1. α-cristobalite SiO2(101) with a single-silanol surface concentration of 4.9 × 10¹⁴ cm⁻², reaction O-H* + SiH3(NsBu2) → O-SiH2(NsBu2)* + H2 (first ligand exchange; NsBu2 = di-sec-butylamido), periodic cell with a 1.63 nm² cross section: HSE06-D3(BJ)//r2SCAN+rVV10 (remark: not checked against measurements) adsorption energy before reaction (negative if bound) -0.80 eV, reaction energy (from the separated reactants to the separated products) -1.45 eV, reaction energy (from the separated reactants to the separated products, at the best site found) -1.64 eV, reaction energy (from the separated reactants to the adsorbed products, before desorption) -1.54 eV, desorption energy of the gaseous product 0.10 eV